Simulation summary

formula	symmetry	case	method	remark	defect formation energy [eV]
Pt-Cu compound Pt3Cu4	R3	neutral B_{i} center, 28-atom cell, Pt-rich	DFT (LDA)	doubtful: it includes the strain energy of another functional's geometry	-0.20
Mg-Rh-Ga compound MgRhGa	P31m	neutral V_{Ga} center, 27-atom cell, from the pure elements	r2SCAN+rVV10	doubtful: it includes the strain energy of another functional's geometry	1.98
Mg-Sc-Al compound MgSc2Al9	P4/mmm	neutral Al_{Sc} center, 48-atom cell, from the pure elements	DFT (PBEsol)	-	2.23
K2CaSn2S4	C2/m	neutral Ca interstitial, 27-atom cell, from the pure elements	r2SCAN+rVV10	doubtful: it includes the strain energy of another functional's geometry	-1.71
Pt-Ni-Cu compound Pt2NiCu5	Pbam	neutral V_{Ni} center, 32-atom cell, from the pure elements	vdW-DF2	doubtful: it includes the strain energy of another functional's geometry	0.03
Pd-Au-Bi compound Pd14AuBi	P4/mmm	neutral Bi_{Pd} center (site 5 of 5), 32-atom cell, from the pure elements	N12	doubtful: it includes the strain energy of another functional's geometry	-1.14
In3Ga2Al3P8	Pm	neutral O interstitial, 32-atom cell, from the pure elements	BEEF-vdW	doubtful: it includes the strain energy of another functional's geometry	-1.92
VNbO4	Pmma	neutral Nb vacancy, 24-atom cell, from the pure elements	mBEEF	doubtful: it includes the strain energy of another functional's geometry	4.38